Simulation summary

Task: estimate the r2SCAN+rVV10 result for a short-circuited capacitor of wurtzite Al0.67Sc0.33N (0001) between a Pt(111) bottom electrode and a W(110) top electrode (8 cation planes thick, ordered alloy with zigzag chains of the rarer cation, fcc Pt and bcc W strained to fit the film, abrupt single-domain model, polarized away from the top interface, at the interface that the polarization points away from) (remark: not checked against measurements; an electrode reconstructed).
Answer: area-normalised count of contacts from film scandium to electrode tungsten 15.7 per nm², shortest contact distance between film Sc and electrode W atoms 2.71 Å and mean separation of film Sc and electrode W atoms in contact across the interface 3.31 Å